formula & space group & system & method & remark & computed electronic band gap [eV] & experiment \\
\hline
PbLi2GeTe4 & I-4, tetragonal & - & HSE06@PBE & - & 0.6 & - \\
NiCo3Fe4 & Cmmm, orthorhombic & - & LDA & - & 0.0 & - \\
Sn3Si3N8 & Pm, monoclinic & (010) biaxial strain, ε = +1.2% & PBEsol & - & 1.3 & - \\
SnZrCa2O6 & Pmm2, orthorhombic & - & mBJ & - & 4.3 & - \\
In4Al3GaO12 & R3 & - & r²SCAN+D3(BJ) & - & 3.1 & - \\
Ge2BiGaTe5 & P3m1, trigonal & P3m1 chemical order, 20% hetero-pairs & HSE06 & doubtful: the step to a band edge, which was taken from another method's bands, may not hold here & 0.0 & - \\
lithium indium telluride & I-42d, tetragonal & constrained to the LiGaTe2 lattice & PBE0@PBE & - & 3.0 & unstrained LiInTe2 (chalcopyrite, I-42d): band gap 1.46 eV \\
Sb2Te3 & - & sheet, +3% biaxial strain in its plane & HSEsol & - & 0.7 & - \\